DFT results

Formula  System  Theory  Remark  Result
aqueous cleavage of the Ge-Ge bond of Ge(OH)-Ge at a corner of a ten-atom cage cut from germanium and capped with H, as on a (111) face (a cluster model of germanium) by HF  3 further explicit waters, etchant at 1 mol/L, associative path  ωB97M-V/SMD//B3LYP-D4  this method missed its lab check; no saddle was found, so a constrained structure stands in for it  ΔE‡_elec (separated reactants → TS2, Ge–Ge bond rupture) 77.9 kJ/mol
water-induced Ga–Sb bond scission in aqueous GaCl2(H2O)-SbH2 (a molecular model of GaSb)  3 further explicit waters, in pure water, hydrolysis  ωB97M-V/SMD//B3LYP-D4  this method missed its lab check; no saddle was found, so a constrained structure stands in for it; includes the metal's uptake of water; the metal may hold too few waters  TS2 electronic energy (Ga-Sb bond breaks, vs. free reactants) 27.0 kJ/mol
H2O2-driven Ga–As bond oxidation involving H3O⁺ in aqueous medium for a cluster mimicking GaAs (Ga(OH)2(H2O)-AsH2)  3 further explicit waters, etchant at 1 mol/L, its parts already together, multistep oxidation  ωB97M-V/SMD//B3LYP-D4  this method missed its lab check; probably too high, as this functional overestimates saddles with a long O-O bond; includes the metal's uptake of water; the metal may hold too few waters  electronic energy of the second transition state relative to the separated reactants (Ga-O forms, As-O forms, Ga-As breaks, O-O breaks and 2 H transfers) 12.1 kJ/mol